Formula & Symmetry & System & Method & Remark & Substitution energy [eV] \\
\hline
Sn$_2$HfCdAu$_2$ & R3m, #160 & Sb-for-Sn substitution (10-fold site), 1/8 substitution & DFT-PBE & - & 0.40 \\
titanium mononitride (TiN) & I4/mmm, #139 & S-for-N substitution, 1-in-16 doping, with +0.75% equibiaxial strain parallel to (001) & PET-MAD-S 1.6 (machine-learned potential) & - & 2.99 \\
H-phase AlTi$_2$C & - & Zr-for-Ti substitution, 1/16 substitution & LAK & doubtful: it includes the strain energy of another functional's geometry & 0.44 \\
ThCr2Si2-type Co$_2$ScSi$_2$ & - & Ni-for-Co substitution, 1/10 substitution & PET-OMat-S (machine-learned potential) & - & 0.06 \\
antiperovskite Ca3PbO & Pm-3m & N substituting for O, 1 in 7 & DFT (r2SCAN) & - & 3.77 \\
Sn2S3Se & Ima2 & Bi substituting for Se, 1 in 4 & DFT-PBEsol & doubtful: it includes the strain energy of another functional's geometry & 1.36 \\
tantalum mononitride (TaN) & P$\bar{3}$m1, #164 & O-for-N substitution, 1-in-18 doping, with -1.5% equibiaxial strain parallel to (0001) & DFT-PBEsol & - & -1.07 \\
Sn$_4$S$_5$Se$_3$ & R3m, #160 & Nb-for-Sn substitution (next to 3 S and 3 Se), 1/8 substitution & DFT-PBEsol & - & -0.72 \\
AgSe & F$\bar{4}$3m, #216 & Li-for-Ag substitution, 1/16 substitution & r2SCAN+D3(BJ) & - & -1.55 \\
HfZrO4 & Pmn21 & Sc substituting for Zr, 1 in 4 & DFT-PBE & doubtful: it includes the strain energy of another functional's geometry & 2.43 \\
PdBeF$_6$ & R$\bar{3}$, #148 & Cu-for-Pd substitution, 1/4 substitution & LAK & doubtful: it includes the strain energy of another functional's geometry & 1.15 \\
LiBiPb2O6 & R3 & Zr substituting for Pb (site 2 of 2), 1 in 6 & rev-vdW-DF2 & doubtful: it includes the strain energy of another functional's geometry & -7.55 \\
FeSi-type cobalt monogermanide & - & Fe-for-Co substitution, 1/16 substitution & SevenNet-0 (machine-learned potential) & - & 0.23 \\
BiSbSeTe2 & R3m & As substituting for Se, 1 in 7 & r2SCAN+D4 & doubtful: it includes the strain energy of another functional's geometry & 1.34 \\
CuAl & R$\bar{3}$m, #166 & Fe-for-Cu substitution, 1/16 substitution & PET-OMat-S (machine-learned potential) & - & 0.15 \\
HfSiC$_2$ & P6$_3$mc, #186 & Ga-for-Si substitution, +0.8% biaxial strain in the (0001) plane (indexed on the ordered cell), 1 in 8 & DFT-PBEsol & - & 1.69 \\
W$_2$SSe$_3$ & P3m1, #156 & Te-for-Se substitution (site 2 of 3), 1/12 substitution & PET-OMat-S (machine-learned potential) & doubtful: it includes the strain energy of another functional's geometry & 0.82 \\
tausonite (STO) & - & Bi-for-Sr substitution, 1/8 substitution & PET-OMat-S (machine-learned potential) & - & 5.25 \\
Hf2S3Se & P3m1 & Cl substituting for S (site 3 of 3), 1 in 12 & MACE-MPA-0+D3(BJ) (machine-learned potential) & - & -0.34 \\
SnInCo$_3$S$_2$ & R$\bar{3}$m, #166 & Sb-for-Sn substitution, 1/4 substitution & DFT-PBEsol & - & 0.35 \\
fluorite-type cobalt disilicide & Fm$\bar{3}$m, #225 & Mn-for-Co substitution, 1/8 substitution & DFT-PBEsol & - & 1.35 \\
disilicon dinitride oxide (Si$_2$N$_2$O) & Cmc2$_1$, #36 & Ge-for-Si substitution, 1/12 substitution & DFT-PBEsol & - & 2.81 \\
SnSi$_2$O$_6$ & C2, #5 & In-for-Sn substitution, 1/4 substitution & DFT (LDA) & doubtful: it includes the strain energy of another functional's geometry & 2.40 \\
WSiO$_4$ & I$\bar{4}$m2, #119 & Al-for-W substitution, 1/4 substitution & DFT (LDA) & doubtful: it includes the strain energy of another functional's geometry & -4.70 \\
Mo4S3Se5 & P3m1 & V substituting for Mo (site 2 of 4), 1 in 12 & r2SCAN+D3(BJ) & - & 0.00 \\
Al7P2As5 & R3m & Be substituting for Al (site 1 of 7), 1 in 21 & DFT (r2SCAN) & - & 1.79 \\
Al$_4$Ba & I4/mmm, #139 & Ge-for-Al substitution (5-fold site), 1-in-20 doping, with +1.5% equibiaxial strain parallel to (001) & DFT-PBE & doubtful: it includes the strain energy of another functional's geometry & -0.17 \\
NbTaC & C2/m, #12 & F-for-C substitution, 1-in-8 doping, with +1.5% equibiaxial strain parallel to (11$\bar{2}$0) & r2SCAN+SOC & doubtful: it includes the strain energy of another functional's geometry & 0.89 \\
AlGaAsSb & Cm, #8 & Cd-for-Ga substitution (next to 2 As and 2 Sb), 1/8 substitution & DFT-PBE & - & 0.55 \\
NiCo$_2$Si$_6$ & P$\bar{3}$m1, #164 & Ge-for-Si substitution (next to 4 Co), 1/24 substitution & r2SCAN+rVV10 & doubtful: it includes the strain energy of another functional's geometry & 0.78 \\
Ti$_3$TaSi$_4$ & Pmmm, #47 & W-for-Ti substitution (site 2 of 3), 1/12 substitution & DFT (r2SCAN) & - & 1.12 \\
GeSiO$_4$ & Cmmm, #65 & F-for-O substitution (next to 2 Ge and 1 Si), 1/16 substitution & PBE+D3 & doubtful: it includes the strain energy of another functional's geometry & 2.00 \\